Calculated properties

potassium palladium telluride K2Pd3Te4 (Fmmm, no. 69); r2SCAN+rVV10+SOC (remark: doubtful: the gap is so narrow that the bands may be inverted); CBM effective mass: 0.39 m0
Y2Ga2BN5 (Imm2, no. 44); TASK; CBM effective mass: 0.27 m0
CsO (Immm); rSCAN; CBM effective mass: 0.57 m0
calcium zinc telluride CaZn3Te4 (P-4m2, no. 115); MS-B86bl; CBM effective mass: 0.14 m0
rubidium indium hydride Rb2InH5 (I4mm, no. 107); HSE06 hybrid DFT; CBM effective mass: 0.72 m0
LuCdNO (Pmma, no. 51); r2SCAN-L; CBM effective mass: 0.24 m0
Mg4TeO3 (P6_3mc, no. 186); r2SCAN meta-GGA; CBM effective mass: 0.28 m0
BaB2HfO6 (R-3, no. 148); DFT (PBEsol); CBM effective mass: 1.11 m0
Hf2SSe3 (P-1, no. 2); r2SCAN meta-GGA (remark: doubtful); CBM effective mass: 0.43 m0
SiBiTe3 (R-3, no. 148); rVV10; CBM effective mass: 0.10 m0
SiZr2TiO8 (Cmm2, no. 35); DFT (PBEsol) (remark: doubtful); CBM effective mass: 1.58 m0
KCdSbBr3Cl3 (P1); r2SCAN meta-GGA; CBM effective mass: 0.99 m0
Mg5S3Se2 (I-4m2, no. 119); r2SCAN meta-GGA; CBM effective mass: 0.25 m0
Ga3Zn3SbAs2S3 (Cm, no. 8); DFT (PBEsol); CBM effective mass: 0.10 m0
Al4NAs2P (P3m1); HSE06 hybrid DFT; CBM effective mass: 0.17 m0
Sn2Ca4SeO7 (Pm, no. 6); r2SCAN meta-GGA; CBM effective mass: 0.32 m0
Cu2GeS3 (Cmc2_1, no. 36); vdW-DF; CBM effective mass: 0.14 m0
Mn2As3P5 (P1, no. 1); r2SCAN meta-GGA (remark: doubtful: the gap is so narrow that the bands may be inverted); CBM effective mass: 0.94 m0
Al3Hg3Sb3SO2 (Cm, no. 8); HSEsol; CBM effective mass: 0.26 m0
Zn2Cd3S3Se2 (R3m, no. 160); HSE06 hybrid DFT; CBM effective mass: 0.15 m0
Ag2ZnGeS4 (I-42m); DFT (PBEsol); CBM effective mass: 0.11 m0
AgKH2 (R3m); r2SCAN meta-GGA; CBM effective mass: 0.40 m0
indium gallium nitride In2Ga3N5 (Imm2, no. 44); r2SCAN meta-GGA; CBM effective mass: 0.10 m0
HfCs2Cl4Br2 (I4/mmm, no. 139); HSE06 hybrid DFT (remark: doubtful); CBM effective mass: 1.76 m0
GaAl3CdZnO8 (P-1, no. 2); r2SCAN+D3(BJ); CBM effective mass: 0.31 m0
YSbO3 (R3m, no. 160); DFT (PBEsol); CBM effective mass: 0.69 m0
molybdenum tungsten nitride Mo3WN8 (P-6m2, no. 187); DFT (PBEsol) (remark: doubtful); CBM effective mass: 0.61 m0
calcium silver telluride CaAg2Te2 (P-3m1, no. 164); MS2; CBM effective mass: 0.14 m0
actinium lutetium sulfide AcLuS3 (Cmcm, no. 63); DFT (PBEsol); CBM effective mass: 0.46 m0
strontium magnesium arsenide SrMg5As4 (P-3m1, no. 164); rMS-RPBEl; CBM effective mass: 0.37 m0
Ag3NaCl3Br (P4/mmm, no. 123); DFT (PBEsol); CBM effective mass: 0.25 m0
magnesium zirconium oxide Mg2ZrO4 (Imma, no. 74); HLE16 (remark: doubtful); CBM effective mass: 1.65 m0